At the PBEsol+D3 level, MgSnF₆ [R-3] (remark: doubtful: it relaxed to a cell whose proportions differ from the given one's by over 8%) shows a compression modulus of 48 GPa.
According to PET-OMat-S (machine-learned potential), Sc₃Au₂In [P4/mmm] has a compression modulus of 85 GPa.
At the PBEsol level, Cd₃ZnS₂Te₂ [P3m1] shows a compression modulus of 52 GPa.
At the SevenNet-0 (machine-learned potential) level, Ca₃GeO₅ [I4/mcm] shows a compression modulus of 90 GPa.
At the PET-OMat-S (machine-learned potential) level, Mn₅Co₃Ni₆ [Cm] shows a compression modulus of 103 GPa.
According to MACE-MPA-0 (machine-learned potential), CaLaRh₄Ge₄ [P4/mmm] has a compression modulus of 89 GPa.
At the PET-MAD-S 1.6 (machine-learned potential) level, Sc₂Au₄Cd₃ [P-3m1] shows a compression modulus of 84 GPa.
At the PET-OMat-S (machine-learned potential) level, NiMgAs [F-43m] shows a compression modulus of 90 GPa.
According to vdW-DF-C09, Ag₇In [Fm-3m] has a compression modulus of 109 GPa.
According to SevenNet-l3i5 (machine-learned potential), TaCo₅ [P-62m] has a compression modulus of 196 GPa.
According to SevenNet-l3i5 (machine-learned potential), NiRhCu₃ [Imm2] has a compression modulus of 163 GPa.
According to vdW-DF2, Cu7Pb [Fm-3m] has a compression modulus of 92 GPa.
According to MACE-MPA-0 (machine-learned potential), Pt₈Zr [I4/mmm] has a compression modulus of 240 GPa.
At the MACE-MPA-0 (machine-learned potential) level, Ti₄RuPd [P4/mmm] shows a compression modulus of 168 GPa.
At the rigid-ion Morse (force field) level, SnGe₂SiO₈ [Cmmm] shows a compression modulus of 265 GPa.
At the PBEsol level, SrCu₂Se₂ [C2/c] shows a compression modulus of 52 GPa.
According to MACE-MPA-0+D3(BJ) (machine-learned potential), SrLa₂HfO₆ [R-3] has a compression modulus of 94 GPa.
According to r2SCAN, Hf4Pt3Au [Pm] has a compression modulus of 182 GPa.
According to r2SCAN, CsCl-type MnV has a compression modulus of 261 GPa.
At the PET-MAD-S 1.6 (machine-learned potential) level, SnAu₂SbBi₂ [Cm] (remark: doubtful: it relaxed to a cell whose proportions differ from the given one's by over 8%) shows a compression modulus of 52 GPa.
According to PBEsol, TaNi₂Zn₃ [P4/mmm] has a compression modulus of 167 GPa.
According to HSE12s, ScLiAlSn [Pmmm] has a compression modulus of 66 GPa.
At the PBEsol level, Ta4Au [I4/m] shows a compression modulus of 209 GPa.
At the MACE-MPA-0 (machine-learned potential) level, Ti₃MoRh₂ [P-3m1] shows a compression modulus of 211 GPa.